Simulation summary

r²SCAN predicts that ZnIrNiSr (R3m) has an absorption of a small sphere in water (400 to 700 nm) of 16 μm²/μm³ and an absorption of a small sphere in water (700 to 1350 nm) of 4.7 μm²/μm³.
r²SCAN gives AuCoZr4 (P4/mmm) a resistivity times mean free path along worst axis of 78.8 ×10⁻¹⁶ Ω m².
r²SCAN gives Am2Gd3O10 (C2/m) a sizes of spin moments (with spin-orbit coupling, Gd) of 6.83 μB, a sizes of spin moments (with spin-orbit coupling, Am) of 3.76 μB, a sizes of spin moments (with spin-orbit coupling, O) of 0.17 μB and a net spin moment (with spin-orbit coupling) of 27.65 μB per formula unit.
r2SCAN+U predicts that V2Li6OF11 (P1) has a hole mass (at 2° from [1−10]) of 29 m_e.
r²SCAN gives SrTeO4 (I4_1/a) a nearest neighbours (Te–O) of 1.83 Å and a nearest neighbours (Sr–O) of 2.58 Å.
r2SCAN+rVV10 gives Fr2CrSe2 (Ibam) a field gradient Vzz (Fr) of -11.5 ×10²¹ V/m², a field gradient's asymmetry (Fr) of 0.78, a field gradient Vzz (Cr) of -4.11 ×10²¹ V/m², a field gradient's asymmetry (Cr) of 0.18, a quadrupole coupling size (Cr) of 14.9 MHz and a highest NQR line (Cr) of 7.50 MHz.
r²SCAN gives Mn4ZnMgS8 (I-4m2) (remark: elastically unstable) a density of 3.57 g/cm³.
r²SCAN gives Al16Pd7Mg6 (Fm-3m) a reflectance (450 nm) of 59 %, a reflectance (550 nm) of 63 %, a reflectance (633 nm) of 66 % and a reflectance (650 nm) of 67 %.
r²SCAN gives Sn4Ru4Ca3 (I-43m) a wavelength (dip in reflectance) of 560 nm and a reflectance (dip in reflectance) of 36 %.
r²SCAN predicts that LaMg8Zn4 (I4/mmm) has a states at the Fermi level per eV per atom of its element (La 5d) of 0.90, a states at the Fermi level per eV per atom of its element (La 4f) of 0.086 and a states at the Fermi level per eV per atom of its element (Zn 3d) of 0.004.
r2SCAN+rVV10 predicts that La6Sb2Te3Se (C2/m) has a states at the Fermi level of 0.46 per eV per atom.
r²SCAN gives AlIrSc2 (P4/mmm) a quadrupole coupling size (Al) of 1.93 MHz and a highest NQR line (Al) of 0.578 MHz.
r²SCAN gives GaZnRhSc (F-43m) a wavelength (dip in reflectance) of 410 nm and a reflectance (dip in reflectance) of 35 %.
r²SCAN gives GaIn8Ca2 (P4/mmm) an absorption of a small sphere in water (400 to 700 nm) of 10 μm²/μm³ and an absorption of a small sphere in water (700 to 1350 nm) of 2.1 μm²/μm³.
r²SCAN predicts that PbBi6O12 (R-3) has a states at Fermi level with spin-orbit coupling of 0.51 per eV per atom.
r²SCAN gives TaZn3 (Pm-3m) an absorption of a small sphere in water (400 to 700 nm) of 13 μm²/μm³ and an absorption of a small sphere in water (700 to 1350 nm) of 8.1 μm²/μm³.